Simulation summary

transition-state theory on rev-vdW-DF2//r2SCAN+rVV10 run on bare Ru(0001), octylphosphonic acid adsorbed, 1.57 nm² cell, gas at 10 Pa (remark: this method missed its lab check on desorption; crowded by its periodic images) finished: log10(equilibrium coverage) of the molecularly adsorbed species at 250 °C, as a fraction of sites and with reactions neglected = 0.0
RPBE run on one adsorbed Ni atom on an Ag(111) substrate (remark: the same calculation in r2SCAN+rVV10 missed its lab check on metal adatoms) finished: atomic adsorption energy with respect to the isolated atom (negative means binding) = -2.048 eV
transition-state theory on rev-vdW-DF2//r2SCAN+rVV10 run on amorphous SiO2 with 4.1 OH per nm², reaction O-H* + MoO2Cl2 → O-MoO2Cl* + HCl at a full inhibitor layer of pivalic acid (bound by tBuCOOH + OH* → C5H9O2* + H2O; 2.8 per nm²), 1.45 nm² cell, gas at 10 Pa (remark: not checked against measurements; one patch of a glass that a learned potential made; the slab has a lower form; with estimated vibrations) finished: Arrhenius activation energy Ea with the adsorbed state as initial state, T = 400 °C = 0.74 eV, lg(k/s⁻¹) for the reaction starting from the adsorbed state, 400 °C = 7.7, log10 kr (reverse reaction, kr in s⁻¹) at 400 °C = 11.4, log10 of the fraction of impinging molecules that react at 400 °C = -6.5
r2SCAN+rVV10//rev-vdW-DF2 run on the reaction SiH3Cl* → SiH2Cl* + H* on Co/Si-terminated CoSi2(110) (remark: the same calculation in rev-vdW-DF2 missed its lab check; it probably has a faster way to split; the saddle is mainly another motion than the bond's breaking) finished: reaction barrier measured from the adsorbed reactant = 0.08 eV, transition-state level on the energy profile, with the gas-phase reactant as zero = -0.43 eV
r²SCAN run on amorphous Ga-Zn oxide (Ga:Zn = 1:1), O atom (bonded to 2 Ga and 1 Zn; 3.27 Å from the defect) at an O vacancy holding two H (charge 0; as two H on metals; the missing O was bonded to 2 Ga and 1 Zn; nearest metals Ga at 1.8 Å, Zn at 1.9 Å, Ga at 2.2 Å, Zn at 3.2 Å and Ga at 3.2 Å) (remark: not checked against measurements; a learned potential made the glass; with the core hole its sign may differ) finished: O 1s binding energy shift without final-state effects, relative to the O average in the defect-free film = 0.15 eV, initial-state chemical shift of the O 1s XPS binding energy from the same atom's defect-free value = 0.00 eV
r2SCAN-D4//PBE0-D3(BJ) run on the gas-phase reaction ZnCl(NHEt) → ZnHCl + HN=CHMe (remark: not checked against measurements) finished: ΔH^‡(298 K), single step = 158.3 kJ/mol
r²SCAN run on amorphous 1:3:2 indium-gallium-zinc oxide, In atom (neighbours O at 2.06, 2.06, 2.07, 2.23 and 2.38 Å; nearest metal Ga at 3.05 Å; 3.43 Å from the defect) at an O vacancy (charge +1; the missing O was bonded to 1 In, 1 Ga and 1 Zn; nearest metals Ga at 1.7 Å, Zn at 2.0 Å, In at 2.5 Å, Ga at 3.1 Å and In at 3.4 Å) (remark: a learned potential made the glass; this form is never the stable one in HSE06) finished: s contribution to the local spin moment in the PAW sphere = -0.001 electrons, p spin population ρp inside the atom's PAW sphere = -0.002 electrons, d spin density integrated over the atom's PAW sphere = 0.001 electrons
HSE06 on r2SCAN geometries run on amorphous 1:1:4 indium-gallium-zinc oxide, O atom (bonded to 4 Zn; 3.47 Å from the defect) at an O vacancy (charge 0; the missing O was bonded to 4 Zn; nearest metals Zn at 1.7 Å, Zn at 1.9 Å, Zn at 1.9 Å, Zn at 3.0 Å and In at 3.4 Å) (remark: such values missed their lab check; a learned potential made the glass; the sign means little, as η is near 1) finished: ¹⁷O QCC (C_Q) = -2.40 MHz